Calculated properties

Hf8 P9 Se7 (space group P4mm, #99), (001) surface plane; r2SCAN+rVV10; surface energy 0.33 J/m2
Nb3 S6 Sn2 (space group P-62m, #189), (0001) surface plane; r2SCAN; surface energy 0.17 J/m2